Calculated properties

film of I4₁/amd hafnium silicate (110) on C2/m magnesium metavanadate (001) / r2SCAN+rVV10 with HSE06 band edges / valence offset (film less substrate) -0.177 eV / conduction offset (film less substrate) 3.13 eV